r²SCAN on r²SCAN+rVV10 geometries run on Si(100)-(2×1) with one OH and one H coadsorbed on each dimer in a non-alternating arrangement along the row, O atom (in MoO2; bonded to Mo; one of 2 alike) of the adsorbed product of the step O-H* + O-MoO2Cl* → (O)2MoO2* + HCl (earlier: MoO2Cl2 binds at O-H and loses Cl as HCl), coverage 0.85 per nm² (remark: the product may have lower forms) finished: initial-state Bader charge of O (no core hole) = -0.80 e
PBEsol on r²SCAN+rVV10 geometries run on free-standing (001) slab of tetragonal (P42/nmc) ZrO2 with 6 cation layers, indexed on a 3.6 × 3.6 × 5.2 Å cell, in-plane lattice relaxed, with areas as cut, bare (remark: not checked against measurements; the film left that phase as it relaxed, and what it became depends on the search) finished: slab energy in excess of the bulk crystal divided by the total area of both surfaces = 0.937 J m-2, energy with respect to the bulk monoclinic (P21/c) phase = 330.6 meV per cation, absolute vacuum-level difference between the two surfaces = 0.00 eV
HSE06 ΔSCF on r²SCAN+rVV10 geometries run on clean m-HfO2(001), surface Hf atom (bonded to 4 O, and to F of the adsorbate; 0.8 Å below the adsorbate-free surface's top heavy atom) beside reacted HF (split into F (on Hf) and H (on O)), coverage 0.95 per nm² (remark: its lab check passed, but had no case like this; the surface is metastable, as it has a lower form; other products may be lower; less sure for a transition metal in a compound) finished: ΔEB(Hf 4f7/2) relative to the substrate line = 0.01 eV
ωB97X-D3(BJ) run on TS of the TaI4 + HI abstraction channel in the gas-phase reaction of H atoms with TaI5, doublet path finished: Ta···I separation in the bond undergoing cleavage = 2.65 angstrom, Ta-I Mayer bond order (breaking bond) = 1.18, d(H–I) of the forming bond = 2.59 angstrom, Mayer bond order of the forming H-I bond = 0.09
rev-vdW-DF2 run on Sb in place of one W atom 1.5 Å below the W(100) surface (remark: this method missed its lab check on pure metals) finished: formation energy of substitutional Sb at the W site relative to SbH3(g) − 3/2 H2(g) and W(s) = 0.29 eV, impurity segregation energy, E(this site) − E(same site type 4.6 Å deep) = -0.78 eV
HSE06 on r²SCAN geometries run on amorphous InGaZnO4 (cooled at 270 K/ps), O atom (bonded to 3 In and 1 Ga; 2.95 Å from the defect) at an O vacancy (charge 0; the missing O was bonded to 1 In, 1 Ga and 1 Zn; nearest metals Zn at 1.3 Å, Ga at 2.0 Å, In at 2.4 Å, Ga at 3.2 Å and Ga at 3.5 Å) (remark: such values missed their lab check; a learned potential made the glass) finished: C_Q(¹⁷O) = -2.16 MHz
r²SCAN + T-matrix and Boltzmann transport run on cubic gallium monoarsenide, hafnium substitutional on gallium (Hf_Ga), charge +1, no free-carrier scattering, 1e20 defects/cm³, 300 K, relaxation-time approximation (remark: this method missed its lab check on dopants that give free carriers; the defect's scattering is probably a little low) finished: phonon frequency at 50% thermal conductivity accumulation = 1.5 THz, mean free path below which phonons carry 50% of the heat = 110 nm
transition-state theory on rev-vdW-DF2//r²SCAN+rVV10 run on β-Si3N4(0001) substrate with reactive-site densities of 6.0 NH2/nm² and 6.0 NH/nm², reaction N-HfCl2(NH2)* + NH3 → N-HfCl(NH2)2* + HCl (co-reactant's ligand exchange; following N-H* + HfCl4 → N-HfCl3* + HCl and then N-HfCl3* + NH3 → N-HfCl2(NH2)* + HCl; the grafted Hf is bonded to one N and three NH2 of the surface), 1.50 nm² cell (remark: r2SCAN+rVV10 missed its lab check on barriers; the products lie above the transition state) finished: base-10 logarithm of the per-site rate (s⁻¹, per free site) of barrier crossing from the gas at 1 Torr and 100 °C = -3.9, base-10 logarithm of the per-site rate (s⁻¹, per free site) of barrier crossing from the gas at 1 Torr and 200 °C = -2.6, base-10 logarithm of the per-site rate (s⁻¹, per free site) of barrier crossing from the gas at 1 Torr and 300 °C = -1.7, base-10 logarithm of the per-site rate (s⁻¹, per free site) of barrier crossing from the gas at 1 Torr and 400 °C = -1.1, log10 k (s⁻¹) for barrier crossing starting from an intermediate, 100 °C = -1.0, log10 k (s⁻¹) for barrier crossing starting from an intermediate, 200 °C = 1.9
one-shot HSE06 on r²SCAN+rVV10 orbitals and geometries run on freestanding Hf0.5Zr0.5O2 membrane with (001) faces and 3 cation layers, derived from the polar oIII polymorph (Pca2_1), polar axis c, Hf and Zr in alternate planes, with 1 × (OH⁻ added on the positive face and H⁺ added on the negative face) per 26 Å² cell (remark: not checked against measurements; sensitive to the arrangement of H) finished: ionisation energy minus that of the adsorbate-free film (taken from the bulk valence band edge, mean of both sides) = -0.41 eV
RPBE run on adsorbed Ag monomer at a type-B step (triangular microfacet) on Cu(111) finished: step attachment energy at the ascending step edge, relative to the terrace (negative if bound to the step) = -0.362 eV
r²SCAN with HSE06 band edges run on lead zirconate titanate 50/50 (Pb2ZrTiO6) [R3m, no. 160], carbon at an interstitial site (C_i), in the growth that favours it most, with chemical potentials relative to the elements of -0.09 eV for C (remark: a lower state may be missing; not checked against measurements) finished: defect formation energy E^f for a mid-gap Fermi level = 2.09 eV
rev-vdW-DF2 run on the reaction CH3I* → CH3* + I* on Mo(111) (remark: this method missed its lab check) finished: transition-state energy relative to the adsorbed reactant = 0.08 eV, apparent activation energy relative to the gas-phase reactant = -1.07 eV
r²SCAN+rVV10 run on hydroxylated wurtzite ZnO(0001) surface with a bridging OH density of 5.6 nm⁻², reaction O-H* + ZnMe2 → O-ZnMe* + CH4 (first ligand exchange), 1.08 nm² cell (remark: the polar slab has an unscreened field) finished: ZPE correction to the adsorption energy of the unreacted adsorbed state = 0.05 eV, zero-point correction to ΔE_rxn, from the separated reactants to the separated products = 0.02 eV
r2SCAN run on polar orthorhombic Hf0.5Zr0.5O2 (space group 29) with a cation-site Ce fraction of 12.5%, (111) film at +2% biaxial strain, one quasi-random Hf14Zr14Ce4O64 cell (remark: not checked against measurements) finished: mean static dielectric constant at fixed strain = 29.4, low-frequency dielectric constant along the growth direction at constant strain = 27.7, direction-averaged optical permittivity = 5.13, static relative permittivity εr along the long axis a at constant strain = 23.8, static relative permittivity εr along the b axis at constant strain = 31.5, static dielectric constant parallel to the polarization axis c at constant strain = 33.0
RPBE//r²SCAN+rVV10 run on clean GaN(10-10) surface, neutral Si atom on Ga's site, 1.32 nm² cell (remark: r2SCAN+rVV10 missed its lab check; the reference has a trapped carrier, so it depends on that one's depth) finished: segregation energy, 6th atomic layer → first (top) atomic layer (negative = favourable) = -0.13 eV, segregation energy from the sixth atomic layer to the second atomic layer, negative if favourable = -1.07 eV, segregation energy from the sixth atomic layer to the third atomic layer, negative if favourable = -0.23 eV, fourth-layer segregation energy, referenced to the sixth layer, negative if favourable = -0.31 eV
rev-vdW-DF2 run on the reaction Ti(NH3)(Cp)* → Ti(Cp)* + NH3* on N/Ti-terminated TiN(100) (remark: this method missed its lab check; the saddle has no imaginary mode on a rigid slab) finished: transition-state energy relative to the adsorbed reactant = 0.50 eV